{"formula": "F6NiSrZn", "sg": "P-31c", "case": "(10-10)-oriented surface, outermost layer Zn (out of ZnNi), subsurface half a plane of F, half a plane of F, Ni (out of ZnNi) and Sr2F4", "xc": "r2SCAN+U", "outer atoms move out from slab middle (Zn) [Å]": -0.32}
{"formula": "ScTi4N5", "sg": "Immm", "case": "(010) surface, ending in ScTi4N5 over ScTi4N5", "xc": "DFT-r2SCAN", "outer atoms move out from slab middle (N) [Å]": 0.03, "outer atoms move out from slab middle (Sc) [Å]": 0.04, "outer atoms move out from slab middle (Ti) [Å]": -0.14}
{"formula": "CaMgOS", "sg": "Pca2_1", "case": "(0 1 0)-oriented surface, outermost layer CaS, subsurface MgO", "xc": "DFT-r2SCAN", "outer atoms move out from slab middle (Ca) [Å]": -0.06, "outer atoms move out from slab middle (S) [Å]": 0.05}
{"formula": "GaIr2LaP", "sg": "P4/nmm", "case": "(1 1 2)-oriented surface, outermost layer P, subsurface Ir", "xc": "DFT-r2SCAN", "outer atoms move out from slab middle (P) [Å]": -0.13}
{"formula": "MnO6Se2Sr", "sg": "P2_1/c", "case": "(0 1 0)-oriented surface, outermost layer O, subsurface half a plane of Se, O and SrO", "xc": "r2SCAN+U", "outer atoms move out from slab middle (O) [Å]": -0.33}
{"formula": "TbAuGe", "sg": "P63mc", "case": "(10-10) surface, ending in AuGe over 2 Tb", "xc": "DFT-r2SCAN", "outer atoms move out from slab middle (Au) [Å]": -0.16, "outer atoms move out from slab middle (Ge) [Å]": 0.01}
{"formula": "LaPdSb", "sg": "P63/mmc", "case": "(10-10) surface, ending in half a plane of La over PdSb", "xc": "r2SCAN+rVV10", "outer atoms move out from slab middle (La) [Å]": -0.33}
{"formula": "CaLa2Se3", "sg": "P-3m1", "case": "(0001)-oriented surface, outermost layer half a plane of Ca, subsurface Se", "xc": "r2SCAN+rVV10", "outer atoms move out from slab middle (Ca) [Å]": -0.29}
{"formula": "AlTi8", "sg": "I4/mmm", "case": "(1 1 0)-oriented surface, outermost layer 3 Ti, subsurface Ti2Al", "xc": "DFT-r2SCAN", "outer atoms move out from slab middle (Ti) [Å]": -0.11}
{"formula": "Ge2LiN3", "sg": "Cmc2_1", "case": "(1 1 0)-oriented surface, outermost layer LiGeN, subsurface N", "xc": "DFT-r2SCAN", "outer atoms move out from slab middle (Ge) [Å]": -0.31, "outer atoms move out from slab middle (N) [Å]": -0.02, "outer atoms move out from slab middle (Li) [Å]": 0.01}
{"formula": "AgMnO8P2", "sg": "C2/m", "case": "(0 0 1)-oriented surface, outermost layer half a plane of Ag, subsurface O", "xc": "DFT-r2SCAN", "outer atoms move out from slab middle (Ag) [Å]": -0.29}
{"formula": "alpha-CsF2H", "case": "(1 1 2)-oriented surface, outermost layer F, subsurface Cs2H2F2", "xc": "DFT-r2SCAN", "outer atoms move out from slab middle (F) [Å]": -0.48}
{"formula": "chalcopyrite CuAlS2", "sg": "I-42d", "case": "(102) surface, ending in CuAlS2 over CuAlS2", "xc": "DFT-r2SCAN", "outer atoms move out from slab middle (Cu) [Å]": -0.50}
{"formula": "shandite-type Ni3S2Tl2", "case": "(0001)-oriented surface, outermost layer half a plane of Tl, subsurface S", "xc": "DFT-r2SCAN", "outer atoms move out from slab middle (Tl) [Å]": 0.22}
{"formula": "L12 Ni3Sn", "sg": "Pm-3m", "case": "(1 1 1)-oriented surface, outermost layer Ni3Sn, subsurface Ni3Sn", "xc": "DFT-r2SCAN", "outer atoms move out from slab middle (Sn) [Å]": 0.22, "outer atoms move out from slab middle (Ni) [Å]": -0.11}
{"formula": "CuSn3Zr5", "sg": "P6_3/mcm", "case": "(10-11)-oriented surface, outermost layer half a plane of Zr2Cu, subsurface Sn, Zr, ZrSn, Zr, Sn, Zr2Cu and Sn", "xc": "DFT-r2SCAN", "outer atoms move out from slab middle (Zr) [Å]": -0.38, "outer atoms move out from slab middle (Cu) [Å]": 0.01}